Task: estimate the DFT (r2SCAN) result for CoAg (R-3m) (+1.6% biaxial strain in the (0001) plane, other dimensions held).
Answer: net magnetic moment 0.94 μB per atom

Q: What does PBEsol+SOC give for RuRbCsCl4Br2 (No. 119)?
A: The net magnetic moment is 0.22 μB per atom.